{"formula": "HfGeO4", "sg": "Cmmm", "case": "(100) facet, 9.7 Å film", "xc": "PBEsol", "ionization energy [eV]": 7.7}
{"formula": "BiSrBaCl", "sg": "P4/mmm", "case": "(110) facet, 9.9 Å film", "xc": "r²SCAN", "ionization energy [eV]": 3.3}
{"formula": "thortveitite-type V2Cd2O7", "case": "(110) facet, 10.9 Å film", "xc": "rSCAN", "ionization energy [eV]": 7.6}
{"formula": "HfSSe", "sg": "P3m1", "case": "sheet, 3 layers", "xc": "r²SCAN", "remark": "doubtful", "ionization energy [eV]": 6.0}
{"formula": "α-AlF3", "sg": "R-3c", "case": "(10-10) surface, 5.7 Å film", "xc": "PBEsol", "ionization energy [eV]": 9.9}
{"formula": "GeSiO4", "sg": "C222_1", "case": "(110) facet, 15.2 Å film", "xc": "PBE+D3(BJ)", "ionization energy [eV]": 8.2}
{"formula": "GaInTe5", "sg": "I-4", "case": "(100) facet, 7.9 Å film", "xc": "PBEsol", "ionization energy [eV]": 5.3}
{"formula": "Sn4Se5S3", "sg": "Cm", "case": "freestanding sheet, 1 layer", "xc": "HSE06@PBE", "remark": "doubtful", "ionization energy [eV]": 6.6}
{"formula": "GeO2", "sg": "P43212", "case": "(001) surface, 9.1 Å film", "xc": "LDA", "ionization energy [eV]": 8.4}
{"formula": "w-BN", "sg": "P6_3mc", "case": "(10-10) facet, 8.8 Å film", "xc": "PBEsol", "ionization energy [eV]": 6.4}
{"formula": "SnPb3I8", "sg": "P2/m", "case": "freestanding sheet, 2 layers", "xc": "PBE0@PBE", "remark": "doubtful: the step to a band edge, which was taken from another method's bands, may not hold here", "ionization energy [eV]": 6.7}
{"formula": "Bi2O2Se", "sg": "I4/mmm", "case": "(101) facet, 11.2 Å film", "experiment": "Bi2O2Se (I4/mmm): ionisation energy 5.1 eV (n-type, valence band level)", "xc": "PBE0@PBE", "ionization energy [eV]": 5.5}
{"formula": "KH", "sg": "Fm-3m", "case": "(110) surface, 11.9 Å film", "xc": "HSE06", "ionization energy [eV]": 4.1}
{"formula": "Ga3Al3As2PSb3", "sg": "P31m", "case": "(10-10) surface, 6.3 Å film", "xc": "HSE06@PBE", "ionization energy [eV]": 5.4}
{"formula": "SiO2", "sg": "Cc", "case": "(010) facet, 13.2 Å film", "experiment": "SiO2 (amorphous): ionisation energy 9.4 eV", "xc": "RPBE", "ionization energy [eV]": 6.1}
{"formula": "Ga6Te3SeS2", "case": "neutral vacant sulfur site in a sheet, 36-atom cell", "xc": "HSE06", "remark": "doubtful", "ionization energy [eV]": 5.7}
{"formula": "Bi2Sb2SeTe5", "sg": "C2/m", "case": "sheet, 2 layers", "xc": "rev-vdW-DF2", "ionization energy [eV]": 5.2}
{"formula": "Al3PAs2", "sg": "P3m1", "case": "(11-20) facet, 4.0 Å film", "xc": "r²SCAN", "ionization energy [eV]": 6.0}
{"formula": "AsSbCl3I3", "sg": "P3", "case": "freestanding sheet, 1 layer", "xc": "LDA", "remark": "doubtful", "ionization energy [eV]": 7.0}
{"formula": "ScInN2", "sg": "Cm", "case": "(010) facet, 8.9 Å film", "xc": "r2SCAN+D3(BJ)-ATM", "ionization energy [eV]": 4.6}
{"formula": "SnPbSe2", "sg": "P4/nmm", "case": "(100) facet, 6.5 Å film", "xc": "PBE", "ionization energy [eV]": 4.5}
{"formula": "α-MoCl3", "case": "freestanding sheet, 2 layers", "xc": "HSE06@PBE", "ionization energy [eV]": 5.9}
{"formula": "AlGa2PAs2", "sg": "I-4m2", "case": "(100) facet, 5.9 Å film", "xc": "PBE+D3", "ionization energy [eV]": 5.2}
{"formula": "GaInP2", "sg": "Pmn2_1", "case": "(110) facet, 3.6 Å film", "xc": "PBEsol", "ionization energy [eV]": 4.8}
{"formula": "SnGe3", "sg": "C2/m", "case": "(001) facet, 14.3 Å film, hydrogen-capped", "xc": "r²SCAN", "ionization energy [eV]": 4.2}
{"formula": "SnGeHf2O6", "case": "sheet", "xc": "PBEsol", "remark": "doubtful", "ionization energy [eV]": 5.9}
{"formula": "GaNO4", "sg": "I-4", "case": "(100) facet, 6.8 Å film", "xc": "HSE06@PBE", "ionization energy [eV]": 8.5}
{"formula": "HgCd2STe2", "sg": "Imm2", "case": "(010) facet, 4.5 Å film", "xc": "SCAN", "ionization energy [eV]": 5.4}
{"formula": "Ga2SeS", "case": "freestanding sheet", "xc": "HSE06", "remark": "doubtful", "ionization energy [eV]": 6.5}
{"formula": "TiHfO4", "sg": "I-4m2", "case": "(100) facet, 7.8 Å film", "xc": "PBE", "ionization energy [eV]": 6.8}
{"formula": "C", "sg": "Fd-3m", "case": "(111) facet, 18.6 Å film, hydrogen-capped", "xc": "LDA", "ionization energy [eV]": 3.7}
{"formula": "hexagonal Li3Sb", "sg": "P6_3/mmc", "case": "(0001) facet, 12.5 Å film", "experiment": "Li3Sb (α, Na3As type, P63/mmc): ionisation energy 3.9 eV (photoemissive threshold)", "xc": "RPBE+D3", "ionization energy [eV]": 2.9}